r²SCAN run on tetragonal (P42/nmc) ZrO2 with Ti on 6.25% of the cation sites, clamped to the polar phase's (001) plane at 0% biaxial strain, in its own lowest orientation, one quasi-random Zr30Ti2O64 cell (remark: not checked against measurements) finished: shortest pseudocubic lattice parameter = 5.053 Å, intermediate-length cell edge in the pseudocubic setting = 5.087 Å, long-axis lattice parameter of the pseudocubic cell = 5.288 Å
DFT-LDA run on orthorhombic antipolar Hf0.5Zr0.5O2 (space group No. 61, Pbca) containing lead on 6.25% of its cation sites and charge-balancing oxygen vacancies on 3.12% of its O sites, stress-free, Hf15Zr15Pb2O62 SQS supercell, one configuration (remark: not checked against measurements) finished: shortest pseudocubic lattice parameter = 4.952 Å, intermediate-length cell edge in the pseudocubic setting = 5.056 Å, long-axis lattice parameter of the pseudocubic cell = 5.220 Å
r²SCAN run on t-phase ZrO2 (P42/nmc) with 6.25% Sc (cation-site basis) and 1.56% compensating O vacancies (O-site basis), Zr30Sc2O63 SQS supercell, one configuration, matched to the polar phase's (001) plane at 0% biaxial strain, own lowest-energy orientation (remark: not checked against measurements) finished: shortest pseudocubic lattice parameter = 5.071 Å, intermediate-length cell edge in the pseudocubic setting = 5.086 Å, long-axis lattice parameter of the pseudocubic cell = 5.276 Å
GGA-PBEsol run on tetragonal (P42/nmc) HfO2 with Al on 12.5% of the cation sites and Ta on 12.5% of the cation sites, stress-free, one quasi-random Hf24Al4Ta4O64 cell (remark: not checked against measurements; the tetragonal cell is distorted, and is tetragonal only on average) finished: shortest pseudocubic lattice parameter = 5.002 Å, intermediate-length cell edge in the pseudocubic setting = 5.038 Å, long-axis lattice parameter of the pseudocubic cell = 5.211 Å
HSE run on monoclinic (P21/c) HfO2 with Sr on 9.38% of the cation sites and compensating vacancies on 4.69% of the O sites, stress-free, one quasi-random Hf29Sr3O61 cell (remark: not checked against measurements) finished: shortest pseudocubic lattice parameter = 5.181 Å, intermediate-length cell edge in the pseudocubic setting = 5.192 Å, long-axis lattice parameter of the pseudocubic cell = 5.343 Å
GGA-PBEsol run on Ba-doped Pbcn HfO2 (3.12 cat.% Ba) with compensating O vacancies on 1.56% of O sites, Hf31BaO63 SQS supercell, one configuration, matched to the polar phase's (001) plane at 0% biaxial strain, own lowest-energy orientation (remark: not checked against measurements) finished: shortest pseudocubic lattice parameter = 5.020 Å, intermediate-length cell edge in the pseudocubic setting = 5.249 Å, long-axis lattice parameter of the pseudocubic cell = 5.614 Å
DFT-LDA run on ZrO2:Ge (6.25 cat%) in the monoclinic P21/c phase, Zr30Ge2O64 SQS supercell, one configuration, matched to the polar phase's (001) plane at +1% biaxial strain, own lowest-energy orientation (remark: not checked against measurements) finished: shortest pseudocubic lattice parameter = 5.048 Å, intermediate-length cell edge in the pseudocubic setting = 5.115 Å, long-axis lattice parameter of the pseudocubic cell = 5.280 Å
r²SCAN run on monoclinic P21/c ZrO2 with 12.5% cation-site B doping and 3.12% of O sites vacant for charge compensation, stress-free, Zr28B4O62 SQS supercell, one configuration (remark: not checked against measurements) finished: shortest pseudocubic lattice parameter = 5.162 Å, intermediate-length cell edge in the pseudocubic setting = 5.182 Å, long-axis lattice parameter of the pseudocubic cell = 5.314 Å